First-principles data

Mg2TiSiO6 (space group R3), -3% uniaxial strain along [1-100]; DFT (LDA); mean electron effective mass 2.13 electron masses
Pb₂BiNbO₆ (space group #38), +2% [001] uniaxial strain, lateral dimensions fixed; DFT (PBE) (remark: doubtful: the k-points may have missed a band edge, or a crossing of bands); mean electron effective mass 0.60 electron masses
8H-SiC, +1.5% isotropic strain within the (0001) plane; PBE+D3(BJ); mean electron effective mass 0.38 electron masses [lab value: unstrained SiC (phase not stated): electron mass 0.6 m_e (mean value)]
MgCd3Zn3Se7 (space group R3m), +4.5% biaxial strain in the (0001) plane, other dimensions held; DFT (PBEsol); mean electron effective mass 0.07 electron masses
PbSeO3, sheet; DFT (LDA); mean electron effective mass 1.14 electron masses
HfZrTi2O8 (space group Pmm2); r2SCAN+D3(BJ)-ATM; mean electron effective mass 0.79 electron masses
Al₃B₅N₈ (space group #25), 1 GPa; DFT (LDA); mean electron effective mass 0.75 electron masses
In₂GaAlN₄ (space group #8); revPBE; mean electron effective mass 0.11 electron masses
KAgBrI (space group #160), 1.5 GPa; DFT (PBE); mean electron effective mass 0.28 electron masses
LiSiNO (space group Pca21), -3.6% uniaxial strain along [010]; r2SCAN+D3(BJ)-ATM; mean electron effective mass 0.50 electron masses
La₂BiF₂Cl (space group #99); DFT (PBE) (remark: doubtful: the gap is so narrow that the bands may be inverted); mean electron effective mass 0.18 electron masses
NbPO₅ (space group #9); optB88-vdW (remark: doubtful: the cell's symmetry or starting geometry may have kept it from a lower structure); mean electron effective mass 1.56 electron masses
InB₅N₃P₃ (space group #38); PBEsol+D3; mean electron effective mass 0.12 electron masses
ordered Ge₀.₅Si₂.₅N₄ (space group #6), -1.5% isotropic strain within the (100) plane; DFT (LDA); mean electron effective mass 0.83 electron masses
Li2HfTeO6 (space group R3); DFT (r2SCAN); mean electron effective mass 0.77 electron masses
MgZnSn₂O₆ (space group #146); DFT (PBE); mean electron effective mass 0.23 electron masses
ZnSiN₂ (space group #156); DFT (PBE); mean electron effective mass 0.24 electron masses
ZrSSe, two-dimensional structure; DFT (PBE) (remark: doubtful: the result may have an error that comes from the set-up or the analysis); mean electron effective mass 0.41 electron masses
YGa3N4 (space group Pc), on the lattice of InGa3N4; GLLB-SC; mean electron effective mass 0.24 electron masses
BaSrHf₂O₆ (space group #123); GLLB-SC; mean electron effective mass 0.55 electron masses
ordered WSe₁.₂₅Te₀.₇₅ (space group #156), ε_biax = -3.6% in the (0001) plane, all other strains zero; PBE+D3(BJ); mean electron effective mass 0.37 electron masses
WMo₃S₄Te₄ (space group #6), +3% isotropic strain within the (001) plane; DFT (PBE); mean electron effective mass 0.72 electron masses
PtSe₂, two-dimensional structure; PW91; mean electron effective mass 0.28 electron masses
AgLi₃H₈N₄ (space group #82), -1.5% isotropic strain within the (001) plane; AM05; mean electron effective mass 0.51 electron masses
SrPbTi₂O₆ (space group #38); DFT (PBE); mean electron effective mass 0.83 electron masses
LaNbO4 (space group I41/a), +1.5% biaxial strain in the (001) plane; DFT (PBE) (remark: doubtful); mean electron effective mass 3.42 electron masses
Cd2SSe (space group P3m1), +0.8% biaxial strain in the (10-10) plane; DFT (PBE); mean electron effective mass 0.08 electron masses
InB₃N₄ (space group #215); DFT (PBEsol); mean electron effective mass 0.90 electron masses
SrPbHf2O6 (space group Pmm2); WC; mean electron effective mass 0.67 electron masses
Mg₄S₂SeTe (space group #156); SCAN; mean electron effective mass 0.25 electron masses
BiSbSTe2 (space group R3m), +1.2% biaxial strain in the (0001) plane; DFT (LDA); mean electron effective mass 0.36 electron masses
W₂Mo₂SSe₇ (space group #156), -1.6% isotropic strain within the (0001) plane; PBE+D3(BJ); mean electron effective mass 0.55 electron masses